Computed values

Formula, Space group, Method, Result
Ti4NbPt5, P4/mmm, DFT (r2SCAN), mean atoms-in-molecules (AIM) basin volume for Ti 9.8 Å^3; mean atoms-in-molecules (AIM) basin volume for Nb 13.3 Å^3; mean atoms-in-molecules (AIM) basin volume for Pt 20.5 Å^3
SnNbS2, P-6m2, DFT (r2SCAN), n(Sn 5s) per atom summed over filled states 1.8; E_F-referenced center of mass of the occupied Sn 5s partial DOS -6.60 eV; n(Sn 5p) per atom summed over filled states 1.9; n(Nb 4d) per atom summed over filled states 4.1; n(S 3p) per atom summed over filled states 4.5; E_F-referenced center of mass of the occupied S 3p partial DOS -3.90 eV
Mg2NiO4, "Imma, no. 74", r2SCAN+U shifted to the HSE06 gap, calculated excess of the optical onset over the energy gap 0.48 eV; photon energy at which the direct absorption coefficient reaches 10 μm⁻¹ 2.77 eV; α at 589 nm (direct transitions only) 0.00 per μm; theoretical maximum power conversion efficiency of a 0.5 μm thick solar cell from direct absorption 9.3 %
TiPtCu2, P21/m, DFT (r2SCAN), Ti 3d partial density of states at the Fermi level per eV per Ti atom 1.33; Pt 5d partial density of states at the Fermi level per eV per Pt atom 0.24; Cu 3d partial density of states at the Fermi level per eV per Cu atom 0.16
CsAgSiF6, "P312, no. 149", DFT (r2SCAN), band gap pressure coefficient 11.0 meV/GPa; calculated V(dE_g/dV) -0.25 eV; calculated volume deformation potential of the minimum direct band gap -0.25 eV; bulk modulus of elasticity 22.8 GPa
AgAuBi6, R-3, r2SCAN+rVV10, lightness (L*) 89; CIELAB a* 0.00; b* coordinate in CIELAB colour space 1; colour coordinate C* (CIELAB) 1
Li2CoI4, "I-42m, no. 121", r2SCAN+U+rVV10, total magnetic moment per atom 0.0 Bohr magnetons per atom
K2AgTaS4, Fddd, hybrid DFT (HSE06), calculated band gap 3.4 eV
Hf5Sn4, "P6_3/mcm, no. 193", DFT (r2SCAN), "ε″ (interband, 0.5 eV) 40; ε″ (interband, 0.75 eV) 29; ε″ (interband, 1 eV) 29; ε″ (interband, 1.25 eV) 24; ε″ (interband, 1.5 eV) 20; ε″ (interband, 2 eV) 20"
Y2RhAl4Ge2, I4/mmm, DFT (r2SCAN), plasma frequency ω_p 3.12 eV; square root of the mean-square Fermi velocity 5.77 ×10⁵ m/s; resistivity–mean free path product (ρλ) 30.4 ×10⁻¹⁶ Ω m²; minimum unscreened plasma frequency 2.01 eV; maximum plasma energy ħω_p 3.54 eV; ρ_0λ along the best axis 23.5 ×10⁻¹⁶ Ω m²
VRuRhPt, Pmmm, DFT (r2SCAN), optical absorption per unit volume of a small spherical particle in water between 400 and 700 nm 6.0 μm²/μm³; optical absorption per unit volume of a small spherical particle in water between 700 and 1350 nm 2.1 μm²/μm³
Sc3Zn2In4, "C2/m, no. 12", DFT (r2SCAN), volume per atom 21 A^3/atom
C5H10N3O4P, "P-1, no. 2", r2SCAN+rVV10, mean Bader charge on carbon atoms 0.56 e; mean Bader charge on hydrogen atoms 0.34 e; mean Bader charge on phosphorus atoms 3.87 e; mean Bader charge on oxygen atoms -1.51 e; mean Bader charge on nitrogen atoms -1.34 e
Cs3PCl6, P21/c, r2SCAN+rVV10, volume per atom 34 A^3/atom
RhAuZn2, I4/mmm, DFT (r2SCAN), minimum gold–zinc bond distance d_min 2.67 angstrom; minimum rhodium–zinc bond distance d_min 2.67 angstrom
Ca3Ga2Sn2SiO12, "I4_1/acd, no. 142", hybrid DFT (HSE06), calculated band gap 4.8 eV